Computed values

HfTiSi2 (P21/m), +1.12% shear strain between [010] and [100]
functional: PBE
density of states within about 0.2 eV of the Fermi energy: 0.283 states/eV per atom
strain energy per atom: 0.536 meV atom⁻¹
shear stress: 0.933 GPa

Mo (No. 229)
functional: WC
density of states within about 0.2 eV of the Fermi energy: 0.635 states/eV per atom
average band velocity magnitude at E_F: 7.809 10⁵ m/s

LiAgSn (P63/mmc)
functional: r²SCAN+SOC
remark: doubtful
density of states within about 0.2 eV of the Fermi energy: 0.248 states/eV per atom

Ge2SbGaTe5 (No. 156), under biaxial strain of +1.6% in the (0001) plane, other dimensions fixed
functional: PBEsol
density of states within about 0.2 eV of the Fermi energy: 0.278 states/eV per atom

Sn2Cu5Ag (No. 6), [100] axis strained by +1.5%, remaining dimensions unchanged
functional: LDA
density of states within about 0.2 eV of the Fermi energy: 0.266 states/eV per atom
strain energy per atom: 1.166 meV atom⁻¹
uniaxial normal stress (compression negative): 2.052 GPa

Al6NiCo2 (No. 164)
functional: vdW-DF-cx
density of states within about 0.2 eV of the Fermi energy: 0.616 states/eV per atom

ZrSi2NbN4 (No. 65)
functional: LDA
density of states within about 0.2 eV of the Fermi energy: 0.391 states/eV per atom

ordered CrW0.5Mo0.5N2 (No. 8), +1.2% equibiaxial strain in (100)
functional: RPBE
remark: doubtful: the cells may differ in a second way, such as a distortion that only some of them made, so their differences needn't come from the stated change
density of states within about 0.2 eV of the Fermi energy: 0.608 states/eV per atom

Ge2V2Te5 (No. 164), -1.5% equibiaxial strain in (0001)
functional: LDA
density of states within about 0.2 eV of the Fermi energy: 0.899 states/eV per atom
spin polarization around the Fermi energy: 95.60 %
maximum local spin moment: 2.523 μB

ZrSnTe4, sheet, +2.4% uniaxial strain along a shortest lattice vector, other dimensions held
functional: PBE
density of states within about 0.2 eV of the Fermi energy: 0.323 states/eV per atom
strain energy per atom: 3.833 meV atom⁻¹
uniaxial stress (tension positive): 1.004 N/m

Cr2HfZrN4 (Cmmm), -4.5% biaxial strain in the (001) plane
functional: LDA
density of states within about 0.2 eV of the Fermi energy: 0.392 states/eV per atom
spin polarization around the Fermi energy: 13.21 %
maximum local spin moment: 2.333 μB

ScBN2 (No. 59)
functional: rev-vdW-DF2
density of states within about 0.2 eV of the Fermi energy: 0.164 states/eV per atom

NbTi2Si2Ge (P2/m), +4.5% biaxial strain in the (001) plane
functional: PBEsol
density of states within about 0.2 eV of the Fermi energy: 0.597 states/eV per atom
strain energy per atom: 41.08 meV atom⁻¹
avg. in-plane stress (+ = tension): 9.339 GPa

VMoS4 (No. 187)
functional: rev-vdW-DF2
density of states within about 0.2 eV of the Fermi energy: 0.335 states/eV per atom
spin polarization around the Fermi energy: -34.03 %
maximum local spin moment: 0.671 μB

Ti2PbCaS6 (No. 123)
functional: PW91
density of states within about 0.2 eV of the Fermi energy: 0.300 states/eV per atom

MnP-type NiSi (Pnma), +1% biaxial strain in the (001) plane
functional: PBEsol
density of states within about 0.2 eV of the Fermi energy: 0.256 states/eV per atom
strain energy per atom: 2.188 meV atom⁻¹
avg. in-plane stress (+ = tension): 2.939 GPa

Mn2OTe (No. 187)
functional: PBE
remark: doubtful
density of states within about 0.2 eV of the Fermi energy: 0.325 states/eV per atom

face-centered cubic Au
functional: WC
density of states within about 0.2 eV of the Fermi energy: 0.284 states/eV per atom
average band velocity magnitude at E_F: 13.34 10⁵ m/s

AlCoAg2 (No. 225)
functional: PBEsol
density of states within about 0.2 eV of the Fermi energy: 1.201 states/eV per atom
average band velocity magnitude at E_F: 2.590 10⁵ m/s
spin polarization around the Fermi energy: -70.14 %
maximum local spin moment: 1.348 μB

CsCl-type AuLi (No. 221)
functional: PBE
density of states within about 0.2 eV of the Fermi energy: 0.244 states/eV per atom
average band velocity magnitude at E_F: 10.93 10⁵ m/s

Ni3Ti3GeSi2 (No. 189), using the Ti3Pt3GeSi2 cell parameters
functional: PBEsol
density of states within about 0.2 eV of the Fermi energy: 0.657 states/eV per atom

PdNi3SiGe3 (Pm), +1.12% shear strain between [001] and [010]
functional: PBEsol
density of states within about 0.2 eV of the Fermi energy: 0.307 states/eV per atom
strain energy per atom: 0.416 meV atom⁻¹
shear stress: 0.886 GPa

VMnSr2O6 (No. 123)
functional: PBE
density of states within about 0.2 eV of the Fermi energy: 0.207 states/eV per atom
spin polarization around the Fermi energy: -26.48 %
maximum local spin moment: 2.793 μB

NbPCl (No. 187)
functional: PBE+D3(BJ)
density of states within about 0.2 eV of the Fermi energy: 0.476 states/eV per atom